Task: estimate the r²SCAN-D4/SMD//B3LYP-D4 result for the splitting of SiF₃-OGe(OH)₃ (model cluster for the oxide of SiGe) at its Si–O bond by HF together with H₃O⁺ in aqueous medium (1 M pre-complexed etchant, +3 explicit H2O, associative route) (remark: this method missed its lab check; in ωB97M-V/SMD it lies below a neighboring minimum, so is no barrier from that side).
Answer: G(TS3, H transfer) − G(isolated reactants) at 25 °C 15.9 kJ mol⁻¹

Q: What does HSE06 (partly with r²SCAN force constants) + T-matrix and Boltzmann transport give for Pb on Al's site in wurtzite AlN (P63mc) (charge -1, no free-carrier scattering, 1e20 defects/cm³, averaged over directions) (remark: the same calculation in r2SCAN missed its lab check on dopants that give free carriers; the defect's scattering is probably a little low)?
A: The κ_L (300 K, boundary MFP 20 nm) is 26.7 W m-1 K-1, the κ_L (300 K, boundary MFP 100 nm) is 51.0 W m-1 K-1 and the κ_L (300 K, boundary MFP 1000 nm) is 70.0 W m-1 K-1.

Task: estimate the r²SCAN+rVV10//rev-vdW-DF2 result for the dissociation of adsorbed HI into adsorbed H and I on Al-terminated Al₃Ti(110) (remark: the same calculation in rev-vdW-DF2 missed its lab check; the saddle has no imaginary mode on a rigid slab; the top lies below the separated reactants or products).
Answer: forward activation barrier from the adsorbed reactant -0.01 eV and apparent activation barrier, referenced to the gas-phase reactant -0.29 eV

Q: What does r²SCAN ΔSCF on r²SCAN+rVV10 geometries give for a surface O atom (bonded to H and 2 Zn; accepting an H bond from O; 0.3 Å above the adsorbate-free surface's top heavy atom) beside reacted HBr (split into Br (on Zn) and H (on O)) on hydroxylated wz-ZnO(0001) (5.6 μ-OH nm⁻²) (adsorbed at an areal density of 0.92/nm²) (remark: its lab check passed, but had no case like this; the slab has an unscreened polarization field; the slab's own field lowers the top's lines by roughly 0.2 eV against the substrate's; other products may be lower)?
A: The O 1s binding energy (referenced to the vacuum level of the adsorbate-free surface, calibrated to one measured line) is 534.74 eV, the XPS chemical shift of O 1s from the substrate component is 1.46 eV and the O 1s XPS shift due to initial-state effects, measured from the substrate's own peak is 0.32 eV.

Task: estimate the B2GP-PLYP-D3(BJ)//ωB97X-D3(BJ) result for the reaction MoO₂Cl₂(OH₂)(g) + e⁻ → MoO₂Cl(OH₂)(g) + Cl⁻(g) (remark: not checked against measurements).
Answer: reaction threshold energy from thermochemistry at 0 K 0.26 eV

Q: What does PBE0-D3(BJ)/SMD//B3LYP-D4 with no outer waters give for the aqueous conversion of [Zr(H3SiO4)(OH)3(H2O)2] (distorted octahedral, singlet, ligand bound by 1 O, protonated at O ×3) to [Zr(H3SiO4)(OH)3(H2O)3] (capped trigonal prismatic, singlet, ligand bound by 1 O, protonated at O ×3) (balanced by liquid water; ligand, in any protonation state: silicate) (remark: not checked against measurements)?
A: The ΔG°(25 °C) is 45.9 kJ mol⁻¹.

Task: estimate the r²SCAN+rVV10//rev-vdW-DF2 result for SiH₃F* → SiH₂F* + H* on Ir(211) (remark: the same calculation in rev-vdW-DF2 missed its lab check; it probably has a faster way to split; no saddle was found on the path; the top lies below the separated reactants or products).
Answer: ΔE_max of the proposed path vs. adsorbed reactant -0.01 eV and apparent barrier along the proposed path, referenced to the gas-phase reactant -0.47 eV

Task: estimate the r²SCAN-D4//ωB97X-D3(BJ) result for gaseous OsS⁺ (sextet, cation of: osmium monosulfide) (remark: a ground state's spin is unsure).
Answer: relative electronic energy of the quartet state (sextet = 0) 0.23 eV

Q: What does DFT (r2SCAN) give for the fcc Ir(111) / 1 atomic plane of hcp Ti(0001) / fcc Ir(111) junction (bottom-to-top order, 16:13:16 commensurate interface supercell (surface cells per layer), max. strain 1.8%, layer-to-layer twist of close-packed rows 14°, then 14°, top electrode twinned with respect to the bottom one) (remark: an idealized interface; a layer is distorted or partly rebuilt)?
A: The interplanar spacing across the interface between the lower Ir and the Ti is 2.12 Å and the minimum interatomic distance d_min(Ir–Ti) across the Ir(bottom)/Ti interface is 2.42 Å.

Task: estimate the PBEsol ΔSCF on r²SCAN+rVV10 geometries result for a C atom (in C2H6Si; bonded to 3 H and Si; C-Si 1.86 Å) of the adsorbed product of the step O-H* + O-SiMe2(NMe2)* → (O)2SiMe2* + HNMe2 (earlier: SiMe2(NMe2)2 binds at O-H and loses NMe2 as HNMe2) on amorphous InGaZnO4 with 6.9 OH per nm² (coverage 0.86 per nm²) (remark: its lab check passed, but had no case like this; one small patch, and a learned potential made the glass; the surface is metastable, as it has a lower form; the product may have lower forms).
Answer: C 1s binding energy (referenced to the vacuum level of the adsorbate-free surface, calibrated to one measured line) 288.80 eV

Task: estimate the transition-state theory on optB88-vdW//r²SCAN+rVV10 (no better than guessing on published processes) result for the initial uptake of bis(ethylcyclopentadienyl)ruthenium after the inhibitor butylamine (100 Pa; a full layer wherever it stays) on bare Ru(0001) versus amorphous Si₃N₄ with surface densities of 4.3 nm⁻² NH₂ and 4.3 nm⁻² NH (precursor pressure at the surface 10 Pa) (remark: r2SCAN+rVV10 missed its lab check on sticking probabilities; first steps on ideal surfaces, not a film's selectivity; one patch of a glass that a learned potential made; the slab has a lower form; this approach missed its lab check on selectivity; uptake on Ru(0001) is rough; uptake on Si3N4 is rough).
Answer: decadic logarithm of the uptake rate ratio r(Ru(0001))/r(Si₃N₄) at 250 °C 9.8 and decadic logarithm of the uptake rate ratio r(Ru(0001))/r(Si₃N₄) at 350 °C 9.8

Task: estimate the DFT (r2SCAN) result for La migration by the interstitial mechanism in CuAu-I ordered InGaAs2 (P-4m2) (an ordered alloy, path: the lowest for long-range travel within one plane, charge +3) (remark: a rival form or path lies close; not checked against measurements).
Answer: volume of migration, defined as +∂E_m/∂p 1.4 Å³, dE_m/dε for in-plane biaxial strain, (001) plane (ε > 0 in tension) 3 meV/%, lowest slope of migration energy versus tensile strain among orientations, uniaxial stress along [100] (tetragonal axes) -32 meV/% and maximum strain derivative of the migration barrier over orientations, for tensile strain under uniaxial stress along [100] of the tetragonal cell 35 meV/%

Task: estimate the PBEsol on HSE06 geometries result for Al on Ti's site in anatase TiO2 (I41/amd) (charge 0, spin 1/2, about Cs symmetry, nucleus: Al with 6 O at 1.85 to 1.94 Å, part of the defect, 1.94 Å from the atom with the most spin) (remark: a lower, rearranged state exists; the isotropic part lacks core polarization).
Answer: isotropic component of the aluminum-27 hyperfine interaction -16.5 MHz and ²⁷Al anisotropic hyperfine constant b (A∥ = a + 2b) 0.78 MHz

Task: estimate the r²SCAN with HSE06 band edges result for substitutional cadmium on the silicon site in zinc-blende GeSi (remark: a charge may not be stable; a further charge may be stable).
Answer: lowest thermodynamically stable charge state -2 e

Task: estimate the r²SCAN-D4//ωB97X-D3(BJ) result for gaseous Ti(NMe2)4 (name: tetrakis(dimethylamido)titanium (TDMAT)) (remark: not checked against measurements).
Answer: vertical ionization energy 6.79 eV, adiabatic IE 6.50 eV, electron affinity E(optimized neutral) − E(optimized anion) 0.13 eV and first VDE of the corresponding monoanion 0.55 eV

Q: What does r²SCAN+rVV10//rev-vdW-DF2 give for the reaction SiH3OC(CH3)(CHC(CH3)(O))* → acac* + SiH3* on Co/Si-terminated CoSi(100) (acac: acetylacetonate) (remark: not checked against measurements; a lower, chelated state may have been missed; the slab's lower magnetic state isn't used)?
A: The reaction energy with each species adsorbed separately is 0.07 eV.

Task: estimate the r²SCAN+rVV10 result for the band of the rock of CH3 bonded to Si (mixed with the antisymmetric Si-C stretch of CH3 bonded to Si; the 2nd highest in wavenumber of 3 such; 2 modes per cell) at the reacting site after the step N-H* + SiMe2(NMe2)2 → N-SiMe2(NMe2)* + HNMe2 on β-Si₃N₄(0001) surface terminated with 6.0 NH₂ and 6.0 NH per nm² (1.5 nm² per periodic cell) (remark: the product may have lower forms).
Answer: relative weight of the specified vibration in the band 63 %

Task: estimate the r²SCAN+rVV10 + harmonic transition-state theory on rescaled r²SCAN geometries and vibrations result for migration of the nitrogen interstitial in CuAl₂ (I4/mcm, no. 140) (∥ [001] (fastest axis), P_N₂ = 1 bar, hypothetical dilute solid solution with no compound formed) (remark: not checked against measurements; beyond the dilute limit, so only a formal value).
Answer: log10 permeability in atoms/(m·s) at 100 °C 15.1, log10 permeability in atoms/(m·s) at 400 °C 16.4 and log10 permeability in atoms/(m·s) at 800 °C 17.1

Q: What does DFT-PBEsol give for ScOs3B4 (Cmcm) (r2SCAN structure, axes a < c < b)?
A: The ballistic conductance per unit area across the (111) plane is 0.329 ×10¹⁵ S/m².

Task: estimate the harmonic transition-state theory on r²SCAN+rVV10//rev-vdW-DF2 result for the reaction Ru(tmm)(CO)3* → Ru(CH2C(CH)CH2)(CO)3* + H* on Ru(0001) (tmm: trimethylenemethane) (remark: the same calculation in rev-vdW-DF2 missed its lab check on barriers).
Answer: base-10 logarithm of the forward reaction rate constant in s⁻¹ at 200 °C 9.9, base-10 logarithm of the forward reaction rate constant in s⁻¹ at 300 °C 10.4, base-10 logarithm of the forward reaction rate constant in s⁻¹ at 400 °C 10.8 and log10 of the fraction of gas-phase collisions with the surface that lead to reaction at 300 °C 0.0

Q: What does rev-vdW-DF2 give for the reaction MoO2Cl2* → MoO2Cl* + Cl* on Si-terminated tetragonal MoSi2(112) precovered with 12.1 O per nm² (1.24 nm² cell) (remark: this method puts whole depositions too far uphill; the surface itself rearranges; an adsorbed state may be short-lived; it may split as it lands; the layer rearranges into a higher form than its reference, and a lower one may exist; the layer has a lower arrangement that the search missed; may include a further rebuilding of the surface)?
A: The reaction energy with each species adsorbed separately is 0.51 eV.

Task: estimate the rev-vdW-DF2 result for one Ir atom on free-standing monolayer 1H-NbS2 with one S vacancy in the upper face (at the transition state for passing through).
Answer: h above the central plane of the sheet -0.67 Å, Bader charge of Ir -0.22 e, μ_Ir (Hirshfeld) 0.00 Bohr magnetons, net spin magnetization 0 Bohr magnetons, nearest-neighbour Ir–S distance 2.29 Å and nearest-neighbour Ir–Nb distance 2.63 Å

Q: What does rev-vdW-DF2 give for 3-hexyne adsorbed on W(110), with half a layer of O in threefold hollows (2×1) (coverage 0.88 per nm², intact) (remark: not checked against measurements; a bond of the surface opens)?
A: The adsorption energy, negative when adsorption is favourable is -3.53 eV.

Q: What does PBEsol (partly with r²SCAN force constants) + T-matrix and Boltzmann transport give for substitutional niobium on the gallium site in beta-Ga₂O₃ (C2/m, no. 12) (octahedral Ga site, +2 charge state, free-carrier scattering neglected, defect concentration 1×10²⁰ cm⁻³, directionally averaged) (remark: the same calculation in r2SCAN missed its lab check on dopants that give free carriers; the defect's scattering is probably a little low)?
A: The κ_L (300 K, boundary MFP 20 nm) is 4.94 W m-1 K-1, the κ_L (300 K, boundary MFP 100 nm) is 7.56 W m-1 K-1 and the κ_L (300 K, boundary MFP 1000 nm) is 11.2 W m-1 K-1.

Task: estimate the DFT-PBEsol result for Hf₀.₅Zr₀.₅O₂ in the tetragonal P42/nmc structure with Y replacing 6.25% of the cations and F replacing 3.12% of the anions (no applied stress, one SQS realization with cell contents Hf₁₅Zr₁₅Y₂O₆₂F₂) (remark: the same calculation in r2SCAN+rVV10 missed its lab check).
Answer: orientationally averaged static dielectric constant, clamped cell 50.5, ε_min^S (static, smallest principal value) 20.6, ε_2^S (static, ε_1^S ≤ ε_2^S ≤ ε_3^S, principal values) 64.5 and highest principal static relative permittivity at constant strain 66.3

Task: estimate the RPBE//rev-vdW-DF2 result for decomposition of adsorbed SiF(CH₃)₂ to adsorbed SiFCH₃ and adsorbed CH₃ on the Mo(110) surface.
Answer: forward activation barrier from the adsorbed reactant 0.62 eV

Q: What does DFT (r2SCAN) give for O_i in an amorphous-SiO₂ stack bounded by Mo(110) electrodes, with 1.8 more O atoms per nm² (in the electrode, 3.3 Å from interface 1, 8.9×10¹³ cm⁻²) (remark: one site in one model; includes a wider rearrangement of the stack; only its sign was checked against measurements)?
A: The electron injection barrier shift (positive = EWF increase) is -0.06 eV.

Q: What does ωB97X-D3(BJ) give for gaseous PPhCl2⁺ (doublet, cation of: dichloro(phenyl)phosphine)?
A: The P–C distance (center to ligand) is 1.750 Å, the P–Cl distance (center to ligand) is 1.960 Å, the carbon–phosphorus–chlorine angle is 112 degrees and the chlorine–phosphorus–chlorine angle is 110 degrees.

Task: estimate the a mean-field microkinetic model on r²SCAN+rVV10//rev-vdW-DF2 (worse than guessing on published processes) result for thermal ALD of Rh on Rh(111) from Rh(acac)(cod), then H2O2 (doses: 10 Pa for 2 s then 100 Pa for 10 s, with 5 s purges, acac: acetylacetonate, cod: 1,5-cyclooctadiene) (remark: this model missed its lab check; the model has no sink for the precursor's carbon, so any that stays limits growth; the slab's lower magnetic state isn't used; near this end, the cycles swing, perhaps falsely, and their mean is taken).
Answer: lower bound of the atomic layer deposition temperature window, scanned over 50–400 °C 275 °C

Task: estimate the rev-vdW-DF2 result for the reaction Sc(cyclo[CCHCHCHCH])(Cp)* → Sc(Cp)* + cyclo[CCHCHCHCH]* on Al/Sc-terminated Al3Sc(111) (remark: this method missed its lab check; DFT didn't follow the whole path).
Answer: forward activation barrier from the adsorbed reactant 1.02 eV

Task: estimate the PBE0-D4//rev-vdW-DF2 result for the sublimation Zn2(C8H18NO)2(Et)2(s) → Zn2(C8H18NO)2(Et)2(g) (C8H18NO has SMILES CC(CN(C)C)C(C)(C)[O-]) (molecular crystal, sp. gr. P21/c, Z(primitive) = 2) (remark: the same calculation in rev-vdW-DF2 missed its lab check on differences between like compounds).
Answer: E_sub (no ZPE or thermal corrections) 112.9 kJ mol⁻¹, solid-to-gas enthalpy change at 298 K 109.7 kJ mol⁻¹ and van der Waals (D4) contribution to the static-lattice sublimation energy 132.0 kJ mol⁻¹

Task: estimate the transition-state theory on r²SCAN+rVV10 result for the reaction O-H* + Ru(EtCp)2 → O-Ru(EtCp)* + EtCpH (Ru(EtCp)2 = bis(ethylcyclopentadienyl)ruthenium) at a full inhibitor layer of acetylacetone (enol) (bound by Hacac + OH* → C5H7O2* + H2O; 3.3 per nm²), less one molecule per cell, on amorphous HfO2 with 6.7 OH per nm² (1.19 nm² cell, gas at 10 Pa) (remark: not checked against measurements; a higher saddle may lie on the way; from a constrained structure, not a true saddle; one patch of a glass that a learned potential made; with estimated vibrations).
Answer: log10 of the reverse rate constant in s⁻¹ at 250 °C 7.5 and log10 of the probability of reaction per gas-surface collision at 250 °C -28.2